First-principles data

An In atom (neighbours O at 2.09, 2.09, 2.14, 2.16 and 2.52 Å; nearest metal Ga at 3.12 Å; 2.36 Å from the defect) at an O vacancy holding one H (charge 0; as H on metal; the missing O was bonded to 2 In and 1 Ga; nearest metals Ga at 1.8 Å, In at 2.2 Å, In at 2.4 Å, Ga at 3.3 Å and Zn at 3.3 Å) in low-density amorphous structure of InGaZnO4 at 4.75 grams per cubic centimetre was studied in LAK on r2SCAN geometries (remark: a learned potential made the glass; it may ionize in a larger cell; this form is never the stable one in HSE06), where its net s spin on the atom (in its PAW sphere) equals 0.024 electrons, its net p spin on the atom (in its PAW sphere) equals 0.007 electrons and its net d spin on the atom (in its PAW sphere) equals 0.002 electrons. Within GGA-PBEsol, the band of the torsion of OH bonded to Si (one mode per cell) at the reacting site after the step O-SiH3* + H2O → O-SiH2(OH)* + H2 (earlier: SiH3(NiPr2) binds at O-H and loses NiPr2 as HNiPr2) on α-cristobalite SiO2(101) with 4.9 single silanols per nm² (1.6 nm² cell) (remark: not checked against measurements; the product may have lower forms; less sure, as it couples to atoms that were held) is found to have an infrared intensity (per cell, field normal to the surface) of 27 km/mol.